Simulation summary

With r²SCAN, we obtain for KHCl2 (No. 140) (lattice fixed to that of KHBr2) a calculated energy gap of 5.8 eV.
With r²SCAN, we obtain for Hf3W3Ge2Si (No. 189) (lattice fixed to that of Ti3W3Ge2Si) a calculated energy gap of 0.0 eV.
Calculations on CaAgSCl (R-3m) with r2SCAN+D3(BJ) yield a calculated energy gap of 2.3 eV.
With HSE, we obtain for Zr2Pt2GaBi (I-42d) a calculated energy gap of 1.3 eV.